Compound, Space group, Theory, Remark, Result
FeRhAu, P4/nmm, MACE-MPA-0 (machine-learned potential), -, volume 15.0 Å³/atom
NbSn₂, "P6₄22, no. 181", PET-MAD-S 1.6 (machine-learned potential), -, energy relative to the Fddd structure 20.99 meV/atom
Al₂PAs, "R3̄m, no. 166", sX-LDA, -, computed band gap 0.66 eV
Ni₂Ag₆In, "Immm, no. 71", r2SCAN meta-GGA, -, density of states within about 0.2 eV of the Fermi level 0.359 states/eV per atom
La2YCu3O6, C2/m, r2SCAN meta-GGA, doubtful, hole mass (harmonic mean over directions) 2.051 m_e
scandium oxyiodide, "Pmmn, no. 59", rev-vdW-DF2, -, mean electron mass 1.34 m_e
CrMn₂Ni, "Fm3̄m, no. 225", revTPSS, doubtful, density of states within about 0.2 eV of the Fermi level 1.164 states/eV per atom; mean Fermi velocity 2.150 10⁵ m/s; spin polarisation near the Fermi level -29.09 %; largest spin moment on one atom 2.809 μB
VMo₅N₃, "P3m1, no. 156", r2SCAN meta-GGA, -, density of states within about 0.2 eV of the Fermi level 0.598 states/eV per atom
Cr₂TaNbC₄, "P2/m, no. 10", HSE06 hybrid DFT, -, energy of formation -0.26 eV/atom
W₃MoS₈, "Imm2, no. 44", DFT-LDA, -, hole mass (harmonic mean over directions) 0.630 m_e
MgCdZn₂Se₄, "I4̄m2, no. 119", MACE-MPA-0 (machine-learned potential), without LO-TO splitting, top optical phonon 182 cm-1
MgCu₃S₃Te, "P3m1, no. 156", r2SCAN meta-GGA, -, volume 20.4 Å³/atom